Computed values

Formula & Case & Method & Remark & Defect-induced band shift relative to the Fermi level in cation plane 7 [eV] & Defect-induced band shift relative to the Fermi level in cation plane 8 [eV] \\
\hline
(0001)-oriented wurtzite Al₀.₆₇Sc₀.₃₃N between short-circuited titanium-terminated TiN(111) electrodes & 8 cation planes thick, ordered alloy with zigzag chains of the rarer cation, rock-salt TiN strained to fit the film, abrupt single-domain model, polarized from bottom to top, with one added N atom in the layer of cation plane 5 from the bottom, one per 55 Å², neutral cell, planes counted from the interface that the polarization points away from & r2SCAN+rVV10 & not checked against measurements; the electrode is strained by up to 5.6% & 0.34 & 0.15 \\
shorted metal-ferroelectric-metal structure of Pca2_1 Hf₀.₅Zr₀.₅O₂(001) with Ti-terminated TiN(111) as top and bottom electrodes & 8 cation planes thick, ordered alloy, rock-salt TiN strained to fit the film, abrupt single-domain model, polarization counted from cubic fluorite, polarized from bottom to top, with one added H atom between cation planes 7 and 8 from the bottom, one per 79 Å², neutral cell, planes counted from the interface that the polarization points away from & r2SCAN+rVV10 & not checked against measurements; the film became distorted at an interface & 0.14 & 0.05 \\
short-circuited W(110)/Hf₀.₅Zr₀.₅O₂(001)/W(110) capacitor with a polar Pca2_1 film & 8 cation planes thick, ordered alloy, bcc W strained to fit the film, abrupt single-domain model, polarization counted from cubic fluorite, polarized from bottom to top, with one added H atom between cation planes 6 and 7 from the bottom, one per 79 Å², neutral cell, planes counted from the interface that the polarization points away from & r2SCAN+rVV10 & not checked against measurements & -0.26 & -0.01 \\
a shorted capacitor of polar (Pca21) Hf0.5Zr0.5O2 (001) between Mo(110) electrodes & 8 cation planes thick, ordered alloy, bcc Mo strained to fit the film, abrupt single-domain model, polarization counted from cubic fluorite, polarized from bottom to top, with one added H atom between cation planes 7 and 8 from the bottom, one per 79 Å², neutral cell, planes counted from the interface that the polarization points away from & r2SCAN+rVV10 & not checked against measurements & 0.26 & 0.12 \\
(0001)-oriented wurtzite Al₀.₆₇Sc₀.₃₃N between short-circuited tantalum-terminated TaN(111) electrodes & 8 cation planes thick, ordered alloy with zigzag chains of the rarer cation, rock-salt TaN strained to fit the film, abrupt single-domain model, polarized from bottom to top, with one N vacancy in the outermost layer at the top interface, one per 55 Å², neutral cell, planes counted from the interface that the polarization points away from & r2SCAN+rVV10 & not checked against measurements; the electrode is strained by up to 5.4%; an electrode reconstructed & -0.11 & -0.19 \\
shorted metal-ferroelectric-metal structure of Pca2_1 Hf₀.₅Zr₀.₅O₂(001) with Zr-terminated ZrB₂(0001) as top and bottom electrodes & 8 cation planes thick, ordered alloy, AlB2-type ZrB2 strained to fit the film, abrupt single-domain model, polarization counted from cubic fluorite, polarized from bottom to top, with one O moved from the film's outermost layer into the electrode at the bottom interface, one per 79 Å², neutral cell, planes counted from the interface that the polarization points away from & r2SCAN+rVV10 & not checked against measurements; the film became distorted at an interface & 0.00 & 0.00 \\
polar o-Hf₀.₅Zr₀.₅O₂(001) (space group Pca2_1) between ZrN(001) electrodes in short circuit & 8 cation planes thick, ordered alloy, rock-salt ZrN strained to fit the film, abrupt single-domain model, polarization counted from cubic fluorite, polarized from bottom to top, with one O moved from the film's outermost layer into the electrode at the bottom interface, one per 53 Å², neutral cell, planes counted from the interface that the polarization points away from & r2SCAN+rVV10 & not checked against measurements; the defect may be spread over several sites & -0.07 & -0.06 \\